First-principles data

When NH3(ad) + Cl(ad) → NH2(ad) + HCl(ad) on PtSi(011) (Si termination, b < a < c) is calculated with optB88-vdW//rev-vdW-DF2 (remark: not checked against measurements), the reaction energy at infinite separation of the adsorbed species is 1.27 eV. We ran r2SCAN+rVV10//rev-vdW-DF2 on the reaction CH2C(CH)O* + O* → CH2C(C)O* + OH* on Ru(0001) (remark: not checked against measurements) and found that its reaction energy at infinite separation of the adsorbed species is 0.48 eV. When the reaction Ti(CH2)* → Ti* + CH2* on Si-terminated TiSi(210) (axes b < c < a) is calculated with RPBE//rev-vdW-DF2 (remark: this method puts whole depositions too far uphill), the reaction energy at infinite separation of the adsorbed species is 0.32 eV. We ran r2SCAN+rVV10//rev-vdW-DF2 on the reaction Ni(Cp)* → Ni(cyclo[CCHCHCHCH])* + H* on Si-terminated NiSi2(111) (remark: this method puts whole depositions too far uphill) and found that its reaction energy at infinite separation of the adsorbed species is -0.03 eV. When the etch step (*Si)(*SiH)2SiH + F2(g) → (*SiH)2SiHF + *SiF (F2 breaking the Si-Si back bond) on hydrogen-terminated silicon (110) with one Si-H bond per top-layer atom (periodic slab with a lateral area of 1.25 nm²) is calculated with RPBE//r2SCAN+rVV10 (remark: not checked against measurements), the product energy minus the sum of the isolated reactant energies is -6.41 eV. When the reaction HfCl4 → HfCl4* (between the inhibitors) at a full inhibitor layer of (dimethylamino)trimethylsilane (bound by SiMe3(NMe2) → SiC5H14N* + ½ H2; 2.0 per nm²) on clean W(110) (lateral cell area: 1.48 nm²) is calculated with optB88-vdW//r2SCAN+rVV10 (remark: not checked against measurements; the inhibitors move aside, over an unknown barrier), the reaction energy with the products still adsorbed, referenced to the separated reactants is -1.50 eV. We ran RPBE//rev-vdW-DF2 on the reaction Ta(N(CH3)2)* + H* → Ta* + HN(CH3)2* on N-terminated ε-TaN(10-11) (remark: this method puts whole depositions too far uphill) and found that its reaction energy at infinite separation of the adsorbed species is 1.52 eV. When the reaction [C5H15N2Si]* + Ru(tmm)(CO)3 → [C5H15N2Si]Ru(tmm)(CO)2* + CO (Ru(tmm)(CO)3 = tricarbonyl(trimethylenemethane)ruthenium) at a full inhibitor layer of tris(dimethylamino)(methyl)silane (bound by SiMe(NMe2)3 + H* → SiC5H15N2* + C2H7N; 1.4 per nm²) on amorphous SiO2 with 4.1 OH per nm² (1.45 nm² cell) is calculated with r2SCAN+rVV10 (remark: not checked against measurements; one patch of a glass that a learned potential made; the slab has a lower form), the reaction energy with the products still adsorbed, referenced to the separated reactants is 0.59 eV and the ΔEr for non-interacting reactants going to non-interacting products is 0.80 eV.